First-principles data

With PET-OMat-S (machine-learned potential), we obtain for AgAl₃ (I4/mmm) an elastic constant C11 of 96.03 GPa, an elastic constant C12 of 74.00 GPa, an elastic constant C13 of 62.37 GPa, an elastic constant C33 of 117.7 GPa and an elastic constant C44 of 2.11 GPa.
Calculations on tetragonal TiH₂ with PET-OMAD-S (machine-learned potential) yield an elastic constant C11 of 182.8 GPa, an elastic constant C12 of 100.5 GPa, an elastic constant C13 of 134.5 GPa, an elastic constant C33 of 123.1 GPa and an elastic constant C44 of 26.50 GPa.
Calculations on BePbSnSe₃ (P3m1) with PBEsol (remark: doubtful: the cell is unstable against strain in DFT) yield an elastic constant C11 of 28.92 GPa, an elastic constant C12 of 63.23 GPa, an elastic constant C13 of 8.37 GPa, an elastic constant C33 of 11.35 GPa and an elastic constant C44 of -18.34 GPa.
Calculations on BN (P-6m2) (-1.5% biaxial strain in the (0001) plane) with rev-vdW-DF2 yield an elastic constant C11 of 972.4 GPa, an elastic constant C12 of 260.1 GPa, an elastic constant C13 of 7.75 GPa, an elastic constant C33 of 36.44 GPa and an elastic constant C44 of -2.92 GPa.
Calculations on NbCu (P6₃/mmc) with MACE-MPA-0 (machine-learned potential) yield an elastic constant C11 of 114.7 GPa, an elastic constant C12 of 205.8 GPa, an elastic constant C13 of 106.5 GPa, an elastic constant C33 of 145.4 GPa and an elastic constant C44 of 27.74 GPa.
With PET-OMat-S (machine-learned potential), we obtain for InBNAs (R3m) an elastic constant C11 of 327.6 GPa, an elastic constant C12 of 138.3 GPa, an elastic constant C13 of 22.07 GPa, an elastic constant C33 of 167.8 GPa and an elastic constant C44 of -37.19 GPa.
With r²SCAN, we obtain for CuIr (P4/mmm) (remark: doubtful) an elastic constant C11 of 383.7 GPa.
With PBEsol, we obtain for Ti₄V₂CN (P3̄m1) (remark: doubtful: the cell is unstable against strain in DFT) an elastic constant C11 of 142.1 GPa, an elastic constant C12 of 309.7 GPa, an elastic constant C13 of 83.13 GPa, an elastic constant C33 of 300.1 GPa and an elastic constant C44 of -6.23 GPa.
Calculations on CsCl-type AgCd with MACE-MPA-0 (machine-learned potential) yield an elastic constant C11 of 63.72 GPa, an elastic constant C12 of 67.85 GPa and an elastic constant C44 of 39.02 GPa.
With PBEsol, we obtain for KPbAs (P6₃/mmc) (remark: doubtful: the cell is unstable against strain in DFT) an elastic constant C11 of 38.11 GPa, an elastic constant C12 of 54.29 GPa, an elastic constant C13 of 11.65 GPa, an elastic constant C33 of 14.22 GPa and an elastic constant C44 of 7.66 GPa.
With MACE-MPA-0 (machine-learned potential), we obtain for TaInN2 (P3m1) (remark: doubtful: it relaxed to a cell whose proportions differ from the given one's by over 8%) an elastic constant C11 of 104.0 GPa, an elastic constant C12 of 55.93 GPa, an elastic constant C13 of -3.17 GPa, an elastic constant C33 of 68.67 GPa and an elastic constant C44 of 0.24 GPa.
With SevenNet-0 (machine-learned potential), we obtain for InMgBi (P4/nmm) an elastic constant C11 of 26.09 GPa, an elastic constant C12 of 21.42 GPa, an elastic constant C13 of 18.03 GPa, an elastic constant C33 of 26.07 GPa and an elastic constant C44 of 0.09 GPa.
Calculations on HfTiGe (R3m) with PET-OMat-S (machine-learned potential) yield an elastic constant C11 of 107.5 GPa, an elastic constant C12 of 108.4 GPa, an elastic constant C13 of 79.88 GPa, an elastic constant C33 of 170.7 GPa and an elastic constant C44 of 73.11 GPa.
Calculations on CoAgAl3 (P3m1) with EAM (force field) yield an elastic constant C11 of 63.39 GPa, an elastic constant C12 of 90.91 GPa, an elastic constant C13 of 62.53 GPa, an elastic constant C33 of 147.0 GPa and an elastic constant C44 of 10.08 GPa.
Calculations on Sr₂N (R3̄m) (on the lattice of Ca2N) with PET-OMAD-S (machine-learned potential) yield an elastic constant C11 of 96.79 GPa, an elastic constant C12 of 45.54 GPa, an elastic constant C13 of 6.02 GPa, an elastic constant C33 of 3.58 GPa and an elastic constant C44 of -2.65 GPa.
With PET-MAD-S 1.6 (machine-learned potential), we obtain for VWCO (R3m) (remark: doubtful: the cell is unstable against strain in DFT) an elastic constant C11 of 198.8 GPa, an elastic constant C12 of 199.9 GPa, an elastic constant C13 of 164.9 GPa, an elastic constant C33 of 274.8 GPa and an elastic constant C44 of 3.12 GPa.